With LDA, we obtain for Co2SiO4 in Fd-3m (at 12 GPa) a net spin moment of 0.86 Bohr magnetons per atom.
With revPBE, we obtain for CsCl-type CoTi a net spin moment of 0.43 Bohr magnetons per atom.
With LDA, we obtain for orthorhombic AlCoPtNi in Pmmm, orthorhombic a net spin moment of 0.39 Bohr magnetons per atom.
With LDA, we obtain for orthorhombic VTaO4 in Cmmm, orthorhombic (at p = 15 GPa) a net spin moment of 0.30 Bohr magnetons per atom.
Calculations on cubic MoCo2 in Fd-3m, cubic (biaxially strained by +2.4% in the (001) plane) with PBEsol yield a net spin moment of 0.54 Bohr magnetons per atom.
With PBE, we obtain for FeCo9 in P-6m2 (+4.5% uniaxial strain along [1-100], other dimensions held) a net spin moment of 1.72 Bohr magnetons per atom.
Calculations on tetragonal Ti4Ru5Ni in P4/mmm, tetragonal (biaxially strained by -1.5% in the (110) plane) with PBE yield a net spin moment of 0.13 Bohr magnetons per atom.
Calculations on LiLaVAs2 in Pmmm (+2.4% biaxial strain in the (100) plane) with rSCAN yield a net spin moment of 0.49 Bohr magnetons per atom.
Calculations on Ni3Fe5 in Cmm2 (at 12 GPa) with PBEsol yield a net spin moment of 1.59 Bohr magnetons per atom. Experiment gives Fe0.625Ni0.375 (alloy) at ambient pressure a saturation moment per atom of 1.914 μB (2 K, mean moment, mainly fcc).
With PBEsol, we obtain for tetragonal Cu2CoMnO4 in I-4m2, tetragonal (biaxially strained by +0.5% in the (001) plane) a net spin moment of 0.57 Bohr magnetons per atom.
With PBEsol, we obtain for tetragonal MgFeO2 in P4/mmm, tetragonal a net spin moment of 0.76 Bohr magnetons per atom.
With AM05, we obtain for Co3Ir in Pmm2 a net spin moment of 1.19 Bohr magnetons per atom.
With r2SCAN, we obtain for trigonal Ru3Ir2Co in P-3m1, trigonal (uniaxial [0001] strain of -0.75%) a net spin moment of 0.38 Bohr magnetons per atom.
Calculations on MoMnP2 in P-3m1 with LDA yield a net spin moment of 0.36 Bohr magnetons per atom.
Calculations on tetragonal MnCo6Pt in P4/mmm, tetragonal with PBE yield a net spin moment of 1.27 Bohr magnetons per atom.
Calculations on HfZr2VN4 in Pmm2 with HSE06 yield a net spin moment of 0.27 Bohr magnetons per atom.
With LDA, we obtain for LaMnO3 in Pm-3m (at 6 GPa) a net spin moment of 0.66 Bohr magnetons per atom.
Calculations on orthorhombic ordered FeS0.5Se0.5 in C222, orthorhombic with LDA yield a net spin moment of 0.00 Bohr magnetons per atom.
With PBE+U, we obtain for orthorhombic RbCu2CoO3 in Pnma, orthorhombic a net spin moment of 0.57 Bohr magnetons per atom.
With PBE, we obtain for Ta2RuFe in P4/mmm (on the lattice of V2RuFe) a net spin moment of 0.29 Bohr magnetons per atom.
With r2SCAN, we obtain for Sr2ZrFeO6 in Fm-3m (remark: doubtful) a net spin moment of 0.20 Bohr magnetons per atom.
With PBEsol, we obtain for hexagonal Ce2Ru3Pt3B4 in P6/mmm, hexagonal (remark: doubtful) a net spin moment of 0.06 Bohr magnetons per atom.
Calculations on B2 CoFe in Pm-3m, cubic (at p = 10 GPa) with PBE yield a net spin moment of 2.24 Bohr magnetons per atom. Experimentally, CoFe (CuZn type, Pm-3m) at ambient pressure has a saturation moment per atom of 2.35 μB (0 K, ordered state).
Calculations on cubic Fe3In in Pm-3m, cubic (at the lattice parameters of Pt3In) with rSCAN yield a net spin moment of 2.09 Bohr magnetons per atom.
With PBE, we obtain for hexagonal TiCrPt4 in P63/mmc, hexagonal a net spin moment of 0.00 Bohr magnetons per atom.
Calculations on tetragonal TmZrSb in I4/mmm, tetragonal (uniaxial [110] strain of +3.6%) with PBEsol yield a net spin moment of 0.43 Bohr magnetons per atom.
Calculations on RbCrF5 in P1 with PBE+U yield a net spin moment of 0.00 Bohr magnetons per atom.
Calculations on NbZr2TiO8 in C222 with PBE (remark: doubtful) yield a net spin moment of 0.05 Bohr magnetons per atom.
With PW91, we obtain for rhombohedral Sr2CuB2O6 in R-3m, rhombohedral (at p = 12 GPa) a net spin moment of 0.09 Bohr magnetons per atom.
Calculations on Co2NBr in P3m1 with r2SCAN yield a net spin moment of 0.99 Bohr magnetons per atom.
With PBE, we obtain for MnSe in P63/mmc (+1.5% biaxial strain in the (10-10) plane) a net spin moment of 0.00 Bohr magnetons per atom.
Calculations on monoclinic Rb2K4Fe2O5 in C2/m, monoclinic with r2SCAN yield a net spin moment of 0.00 Bohr magnetons per atom.